With LAK on r2SCAN geometries, we obtain for a Zn atom (bonded to 4 O; 3.16 Å from the defect) at an O vacancy with one H 2.4 Å away (charge -1; as H on metal; the missing O was bonded to 4 Zn; the metals nearest to the vacant site are Zn at 1.6 Å, Zn at 1.6 Å, Zn at 1.8 Å, Zn at 2.3 Å and Zn at 3.2 Å) in Ga-Zn-O in the amorphous phase (Ga:Zn at. ratio 1:5) (remark: such values missed their lab check; a learned potential made the glass; the structure isn't a minimum in HSE06; it may ionize in a larger cell; metals trap two of the electrons, and in HSE06 such forms are almost never as stable as charge +1) a ⁶⁷Zn NQCC (C_Q) of 17.5 MHz. With PBEsol on r2SCAN geometries, we obtain for Sn migration by the interstitial mechanism in NbSi2 (P6222) (remark: not checked against measurements) an E$_{m}$ along [001] of 2.20 eV, a migration energy for three-dimensional diffusion of 2.60 eV and a highest saddle-point energy along the Sn diffusion path relative to bulk Sn of 6.70 eV. With DFT-r2SCAN, we obtain for BAs (F-43m) (under a constant hydrostatic tension of 2 GPa, in tension along [100], other stresses relaxed, stress and strain counted from the hydrostatic state) an enthalpy per atom at 30% tensile strain relative to zero strain of 797.4 meV per atom, an enthalpy per atom at 32.5% tensile strain relative to zero strain of 903.7 meV per atom, an enthalpy per atom at 35% tensile strain relative to zero strain of 1009.8 meV per atom and an enthalpy per atom at 37.5% tensile strain relative to zero strain of 1114.3 meV per atom. Calculations on the reaction Rh(CH2CHCH2)* → Rh* + CH2CHCH2* on Al/Rh-terminated RhAl(110) precovered with 3.0 Cl per nm² (surface cell area 1.01 nm²) with harmonic transition-state theory on optB88-vdW//rev-vdW-DF2 (remark: the same calculation in rev-vdW-DF2 missed its lab check on clean surfaces' barriers; DFT didn't follow the whole path) yield a log10 of the reverse rate constant in s⁻¹ at 300 °C, per site at unit coverages of 6.1. Calculations on Mn on the Sn site (Mn$_\text{Sn}$) in rutile tin(IV) oxide (P4$_{2}$/mnm) (charge +1, spin 2, about C2v symmetry, nucleus: Mn with 6 O at 1.85 to 2.05 Å, part of the defect and with the most spin) with PBEsol on HSE06 geometries yield a site spin magnetisation (Voronoi-cell integration) of 2.711 electrons. With r2SCAN on HSE06 geometries, we obtain for N on the O site complexed with N on the O site (N$_\text{O}$–N$_\text{O}$) in zircon-type hafnium(IV) silicate (charge -1, spin 1/2, about C1 symmetry, nucleus: Si with 3 O at 1.62 to 1.63 Å and 1 N at 1.70 Å, 1.7 Å from the atom with the most spin) (remark: this charge is never the stable one; the isotropic part lacks core polarization) an isotropic ²⁹Si hyperfine parameter A$_{iso}$ of 31.1 MHz and an anisotropic ²⁹Si hyperfine constant b (A∥ = a + 2b) of 0.96 MHz. With rev-vdW-DF2 on r2SCAN+rVV10 geometries, we obtain for the reaction B-O + H2S → B-SH + H-O of one molecule with one B-O bond in borophosphosilicate glass with three B and two P to 14 Si (modelled as Si28B6P4O75) (lowest found in a search over such bonds) (remark: the same calculation in r2SCAN+rVV10 missed its lab check on reaction energies; the glass is a bond-switching model) an energy of the product minus that of the free molecule plus the empty glass of -0.03 eV. Calculations on the reaction SiIOC(CH$_{3}$)(CHC(CH$_{3}$)(O))* → acac* + SiI* on Ni/Si-terminated NiSi(010) (axes b < a < c) (acac: acetylacetonate) with RPBE//rev-vdW-DF2 (remark: not checked against measurements) yield a reaction energy with each species adsorbed separately of -0.53 eV.